With r2SCAN+D3(BJ), we obtain for Au<sub>3</sub>InSb<sub>2</sub> (space group I4/mmm) a calculated band gap E<sub>g</sub> of 0.00 eV. Calculations on a neutral vacant Mo site (next to 3 S and 3 Se) in ordered TiMoS<sub>2.5</sub>Se<sub>1.5</sub> (space group P3m1) (36-site supercell, all Δμ = 0 relative to the elemental phases) with HSE06+D3(BJ) (remark: doubtful: it includes the strain energy of another functional's geometry) yield a defect formation enthalpy ΔH<sub>f</sub> of 6.67 eV. With HISS, we obtain for a neutral vacant vanadium site in tavorite VPO<sub>4</sub>F (28-atom supercell) (remark: doubtful) a calculated largest E<sub>g</sub> near the Fermi energy of 1.211 eV. With MACE-MPA-0 (machine-learned potential), we obtain for ordered Cs<sub>0.5</sub>Rb<sub>0.5</sub>AuO (space group Immm) a polycrystalline transverse sound velocity of 1.224 km s⁻¹ and a Debye characteristic temperature from elastic data of 136.1 K. With LDA+SOC, we obtain for the (001) surface of VO (space group P4/nmm) (13.4 Å film) a net magnetization of 0.14 Bohr magnetons per atom. Calculations on RuRhGa<sub>2</sub> (space group P4/mmm) with PBEsol+DMFT yield a maximum dynamically screened moment of a d shell in the paramagnetic state of 0.068 μ_B and a largest instantaneous d-electron local moment of 1.439 μ_B. With DFT-r2SCAN, we obtain for ordered Ca<sub>2</sub>AgIn<sub>0.5</sub>Ga<sub>0.5</sub> (space group R-3m) a lattice constant a of 5.259 Å and a lattice constant c of 25.76 Å. Calculations on the (10-10) surface of FeAl<sub>6</sub>Ge<sub>2</sub> (space group P-62m) (thickness t = 17.5 Å) with WC yield a work function Φ of 4.01 eV. With DFT-r2SCAN, we obtain for the (110) surface of ZrPd2In (space group Fm-3m) (6.9 Å film) a work function Φ of 3.96 eV. Calculations on P substituting for Te in GaBiTe2 (space group R-3m) (1 in 14) with DFT-r2SCAN (remark: doubtful) yield a substitutional energy of 0.64 eV. With BEEF-vdW, we obtain for a Zn dopant on a Si site in Fe<sub>2</sub>GaSi (space group P4/mmm) (sublattice concentration 1/8) (remark: doubtful) a total spin moment per cell of 3.528 μ_B. Calculations on ordered Ge<sub>0.4</sub>Si<sub>0.6</sub> (space group Cm) with DFT-r2SCAN yield a calculated largest E<sub>g</sub> near the Fermi energy of 0.712 eV and a calculated electronic gap between occupied and empty levels of 0.712 eV.